[DFT (r2SCAN)] Sr2MgRh2 [Immm]: R at λ = 450 nm = 44 %, R at λ = 550 nm = 46 %, R at λ = 633 nm = 49 %, R at λ = 650 nm = 49 %